Simulation summary

According to r2SCAN+rVV10, the reaction SiHCl(g) → SiHCl* (addition to dangling bonds; the Si atom bridges the two sites) at two neighbouring atoms of a step's edge (bare Si and bare Si) on otherwise H-covered Si(001)-2×1 with unrebonded SB steps (4.73 nm² cell) has a zero-point vibrational contribution to the energy of reaction, with the separated reactants as the zero of energy and the product as the final state of 0.11 eV.